At the PET-OMat-S (machine-learned potential) level, a neutral Va_Te center (site 1 of 3) in ZnCd5Te6 [No. 157] (vs. pure elements, 36 atoms/cell) shows a ΔEf of 2.48 eV.

According to DFT (PBEsol), AlRhTa2O8 [Imm2] has an aggregate shear-wave velocity VS of 3.614 km/s and a Debye temperature ΘD from the average sound velocity of 546.0 K.

At the DFT (PBEsol) level, the EuRh2As2 (100) surface [No. 139] (film 4.0 angstroms in thickness) shows a mean NN distance of 2.480 Å, a slab thickness d between the centres of the outermost atoms of 3.386 Å and a shortest nearest-neighbor distance of 2.354 Å.

According to revPBE, a neutral C vacancy (next to 3 Si and 1 Ti) in TiSiC2 [P63mc] (32-atom cell) (remark: doubtful: the moment doesn't fit the electron count, so bands are partly filled on this k-mesh) has a total magnetic moment per cell of 0.617 Bohr magnetons and a largest local magnetic moment (spin contribution) of 0.081 Bohr magnetons.